Relaxed structures from a DFT study of the gas-phase abstraction W(CH3)6 + H → W(CH2)(CH3)5 + H2

They can include metastable forms and fragments. Learned potentials proposed many of the starting structures.

The reactants' complex (6 C, 19 H and 1 W atoms, doublet), relaxed in ωB97X-D3(BJ):
26
pbc="F F F"
W 0.297 -0.199 0.034
C 0.35 -2.303 -0.305
H -0.005 -2.633 -1.292
H 1.409 -2.599 -0.198
H -0.228 -2.832 0.471
C -0.899 0.971 1.416
H -1.75 1.516 0.992
H -0.254 1.685 1.955
H -1.284 0.245 2.155
C 1.386 -0.363 1.859
H 1.86 0.6 2.11
H 2.191 -1.094 1.666
H 0.805 -0.706 2.727
C 2.063 0.134 -1.112
H 2.48 1.15 -1.059
H 2.815 -0.573 -0.72
H 1.884 -0.119 -2.171
C -1.73 -0.638 -0.604
H -2.45 0.187 -0.561
H -1.638 -0.964 -1.657
H -2.129 -1.488 -0.026
C -0.213 1.55 -1.144
H 0.025 1.369 -2.206
H 0.459 2.349 -0.783
H -1.246 1.908 -1.071
H -4.198 2.846 -0.477
